Calculations on Na2CdO2 (C2/c) with r²SCAN+U yield a theoretical density of 4.23 g/cc and a signed distance to the hull of all other phases (positive above) of -13 meV per atom.